Simulation summary

According to constrained RPA (on r2SCAN's bands without spin), LiMoO3 (space group R3c) has a constrained-RPA Hund's rule coupling in the frontier d manifold of 0.29 eV, a ratio (cost of electron transfer between two ions)/(orbital broadening by hopping) of 0.71, a U/W for the frontier d manifold in the constrained random-phase approximation of 0.84 and a cRPA Hubbard U for the frontier d bands of 2.8 eV.
At the r2SCAN+rVV10 level, chalcopyrite BeCN2 shows a shear modulus G of 309 GPa and an E-modulus of 709 GPa.
According to DFT (r2SCAN), tetragonal In3 O6 W1 (space group P4mm, no. 99) has a crystallographic density D_x of 6.48 g/cc, an energy above the convex hull of competing phases of 88 meV per atom, a cohesive energy per atom of 5.00 eV atom⁻¹ and a density of states at the Fermi level of 0.17 per eV per atom.
According to DFT (r2SCAN), tetragonal Na1 O1 Rb1 (space group P4/nmm, no. 129) has a B_0 of 40 GPa.
According to DFT (r2SCAN), Li2Y2FeS5 (space group C2/m) has a volume of 19.3 Å^3/atom.
At the r2SCAN+rVV10 level, rhombohedral Cu2 Te1 (space group R-3m, no. 166) shows a total magnetic moment per atom of 0.00 μB/atom.
According to DFT (r2SCAN), triclinic O6 V5 (space group P-1, no. 2) has an E_f of -2.45 eV atom⁻¹.
At the DFT (r2SCAN) level, LaV2Cu2 (space group R-3m) (remark: the magnetic order is undecided) shows a total magnetic moment per atom of 0.10 μB/atom.
At the the learned potential PET-MAD, at its own relaxed structure and not DFT's level, rhombohedral Ba2 Cu3 (space group R-3m, no. 166) shows a volume V after geometry optimisation with a machine-learned force field of 33.07 Å^3/atom, a ML-potential energy of formation for structures optimised with the same potential of -0.005 eV atom⁻¹ and a ΔE_MLIP vs. competing phases (all phases MLIP-relaxed) of 49 meV per atom.
According to r2SCAN+rVV10, 2H α-In2Se3 (space group P63mc) has a shear modulus G of 15 GPa and an E-modulus of 39 GPa.
According to DFT (r2SCAN), orthorhombic N3 Ni1 Ti2 V2 (space group Cmcm, no. 63) has an E_f of -1.32 eV atom⁻¹.
According to GW (G0W0@HSE06), KNa13LaTcSi4O20 (space group I-4) (start: HSE06) has a calculated bandgap energy of 4.27 eV.
At the DFT (r2SCAN) level, orthorhombic Bi1 Ga1 O3 (space group Pnma, no. 62) shows a calculated bandgap energy of 3.38 eV.
According to DFT (r2SCAN), rhombohedral Ba4 Ir2 O12 Ti1 (space group R-3m, no. 166) has a B_0 of 119 GPa.
According to r2SCAN+U, monoclinic Ba2 Ni1 O5 Pd1 (space group C2/m, no. 12) has a calculated bandgap energy of 0.00 eV.
At the DFT (r2SCAN) level, trigonal Pd3 Ti1 Zn2 (space group P-3m1, no. 164) shows an E_f of -0.56 eV atom⁻¹.
At the r2SCAN+rVV10 level, monoclinic Au1 O1 Sb1 (space group P21/m, no. 11) (no spin) shows a crystallographic density D_x of 10.08 g/cc, a cohesive energy per atom of 3.92 eV atom⁻¹ and a density of states at the Fermi level of 0.13 per eV per atom.
At the r2SCAN+U level, Sr2LaCoO5 (space group Ccce) shows an E_f of -2.76 eV atom⁻¹.
At the DFT (r2SCAN) level, a (11-21)-oriented surface of hexagonal As1 Ca1 Li1 (space group P-62m, no. 189) shows a specific surface energy of 0.86 J m-2.
According to DFT (PBEsol), Ti12Mn12N5 (space group F-43m) has a largest atomic magnetic moment of 0.89 Bohr magnetons, a magnetization of 0.07 T, an absolute value of the spin polarization at E_F of 6 % and an energy of the lowest non-ferromagnetic order relative to the ferromagnetic state of -8 meV per magnetic atom.
At the r2SCAN+U level, tetragonal B2 Ca1 Cu2 O6 (space group I-42m, no. 121) shows a B_0 of 91 GPa.
According to DFT (r2SCAN), rhombohedral Bi1 Na1 O6 Re1 Tc1 (space group R3, no. 146) has an E_f of -1.55 eV atom⁻¹.
At the DFT (r2SCAN) level, monoclinic Au1 O6 Ru2 Y1 (space group Cm, no. 8) shows a crystallographic density D_x of 7.43 g/cc, an energy above the convex hull of competing phases of 94 meV per atom, a cohesive energy per atom of 5.36 eV atom⁻¹ and a density of states at the Fermi level of 0.15 per eV per atom.
At the DFT (r2SCAN) level, orthorhombic Cr1 Na2 Te2 (space group Pnnm, no. 58) shows a total magnetic moment per atom of 0.80 μB/atom.